[HISS] ReOF4 in C2/c: calculated band gap = 4.06 eV
[AM05] Al2Ba3GeSi in C2/c: calculated band gap = 0.00 eV
[r2SCAN+rVV10] WTaSiGe3 in C2 (remark: doubtful: it includes the strain energy of another functional's geometry): enthalpy of formation = -0.01 eV per atom
[MS0] ClGeH3 in Cmc21: calculated E_g (direct) = 5.582 eV